Simulation summary

crystal & system & theory & remark & W 4f7/2 chemical shift referenced to the tungsten atom bonded to 6 F in the free WF$_{6}$ molecule [eV] \\
\hline
SiO$_{2}$(101) (α-cristobalite, single SiOH: 4.9 nm⁻²) & W atom (in F4H3N2W; bonded to 4 F and 2 N, and to O of the surface) of the adsorbed product of the step O-WF5* + N2H4 → O-WF4(NHNH2)* + HF (earlier: WF6 binds at O-H and loses F as HF), surface coverage 0.61 nm⁻² & HSE06 ΔSCF on r2SCAN+rVV10 geometries & not checked against measurements; the product may have lower forms; less sure, as electrons probably drifted into a level that the hole pulls down; less sure for a transition metal in a compound & -3.47 \\